First-principles data

At the r2SCAN+rVV10 level, a surface O atom (bonded to Cl of the adsorbate; accepting an H bond from O; 0.3 Å below the adsorbate-free surface's top heavy atom) beside reacted ClF3 (split into ClFO (with O from the slab, with no bond to the surface) and 2 × F (on Al)) on amorphous Al₂O₃ with 7.2 OH groups/nm² (adsorbate coverage of 0.90 per nm²) (remark: one small patch, and a learned potential made the glass; the surface is metastable, as it has a lower form; other products may be lower) shows a bond length O-Cl (to the adsorbate) of 1.52 Å and a hydrogen-bond length from H to its acceptor (accepted from O) of 1.54 Å.